First-principles data

Cu2CdIn2Se5 [Cm], (010) surface, 4.1 Å film by WC -> calculated electronic band gap 0.9 eV
BaScP(101) surface [P4/nmm, No. 129], film 7.8 angstroms in thickness by HSE06 -> calculated electronic band gap 0.0 eV
Ti2As(001) surface [Pnma, No. 62], film 4.1 angstroms in thickness by HSE06 -> calculated electronic band gap 0.0 eV
NbWS2Te2 [Cm, No. 8], 2D slab, 2L by rVV10 -> calculated electronic band gap 0.0 eV
SrIr2SnSb [P4/nmm, No. 129] by r²SCAN+SOC -> calculated electronic band gap 0.0 eV
MgZr2(10-11) surface [C2/m, No. 12], film 10.9 angstroms in thickness by r²SCAN+SOC -> calculated electronic band gap 0.0 eV
hexagonal lanthanum oxide by PBEsol -> calculated electronic band gap 3.8 eV [lab value: band gap 6.0 eV (indirect, approximate)]
CsRbBr2F12 [R-3m, No. 166] by r²SCANh -> calculated electronic band gap 5.2 eV
Ga2SiGeO6 [P31m] by r2SCAN -> calculated electronic band gap 3.7 eV
LaY3S6(010) surface [P2_1/m, No. 11], film 7.9 angstroms in thickness by LDA -> calculated electronic band gap 1.9 eV
V2MoOs [Fm-3m] by PBEsol+DMFT -> calculated electronic band gap 0.0 eV
YMnFeGe2, (100) film, about 8 Å thick, with Cu for the outermost Mn by HSE06 -> calculated electronic band gap 0.0 eV
LaAuCu2(11-20) surface [R3m, No. 160], film 4.3 angstroms in thickness by r²SCAN+rVV10 -> calculated electronic band gap 0.0 eV
Ga3Al2As2P3 [F222, No. 22] by HSE06 -> calculated electronic band gap 2.1 eV
silver tetrachloroaurate [C2/c, No. 15], 2D slab, 1L by rVV10 -> calculated electronic band gap 0.8 eV
Ta6W5Al [Immm, No. 71] by r2SCAN -> calculated electronic band gap 0.0 eV
RuZn2Si, (10-10)-oriented slab, thickness ≈ 10 Å, indices referred to the ordered cell, Fe substituted for the outermost Ru by HSE06 -> calculated electronic band gap 0.0 eV
GeSiO4 [Cmmm], (010) surface, 9.2 Å film by GW (G0W0@r²SCAN) -> calculated electronic band gap 5.5 eV
Y6Rh5Pd(010) surface [Cmmm, No. 65], film 7.2 angstroms in thickness by HISS -> calculated electronic band gap 0.0 eV
Mn8Ge [I4/mmm, No. 139] by PBEsol+DMFT -> calculated electronic band gap 0.0 eV
BaSrZn2O4 [Amm2, No. 38] by mBJ -> calculated electronic band gap 3.9 eV
Cd2Zn3STe4 [R3m] by PBEsol -> calculated electronic band gap 0.1 eV
BaCa2Mg [P4mm], (110) surface, 5.8 Å film by r²SCAN+SOC -> calculated electronic band gap 0.0 eV
IrPdGe2(100) surface [Pmn2_1, No. 31], film 10.9 angstroms in thickness by HSE06 -> calculated electronic band gap 0.0 eV
RuIn3 [P42/mnm] by PBEsol -> calculated electronic band gap 0.2 eV
Cu6InSn(11-20) surface [P-6m2, No. 187], film 5.4 angstroms in thickness by HSE06 -> calculated electronic band gap 0.0 eV
SnMoSe4 [Cm, No. 8], 2D slab, 2L by HSE06 -> calculated electronic band gap 0.0 eV
Cr2Mn(10-10) surface [P-3m1, No. 164], film 10.2 angstroms in thickness by HSE06 -> calculated electronic band gap 0.0 eV
Sc2Zr2O7 [C2/m], (010) surface, 4.4 Å film by HSE06 -> calculated electronic band gap 5.1 eV
MgHfAs2, (11-20)-oriented slab, thickness ≈ 8 Å, indices referred to the ordered cell, P substituted for the outermost As by HSE06 -> calculated electronic band gap 0.5 eV
LuO2(010) surface [C2/m, No. 12], film 3.6 angstroms in thickness by HSE06 -> calculated electronic band gap 4.0 eV
FrPbCO3F [P-6m2], (11-20) surface, 10.8 Å film by r²SCAN+rVV10 (remark: doubtful: the cells may differ in a second way, such as a distortion that only some of them made, so their differences needn't come from the stated change) -> calculated electronic band gap 3.9 eV